Simulation summary

- Cs8At3Br4 in C2/m: r²SCAN+rVV10 calculated bandgap 0.00 eV
- C18H48Si4Sn in R3: HSE06 calculated smallest direct gap 5.44 eV, calculated band gap with SOC 5.30 eV, calculated min. direct gap (incl. SOC) 5.36 eV
- Pd6Pt5In in Cmmm: r²SCAN average Pd Bader charge 0.03 e, average Pt Bader charge -0.23 e, average In Bader charge 1.00 e
- Ti4VS8 in C2/m: HSE06 calculated bandgap 0.00 eV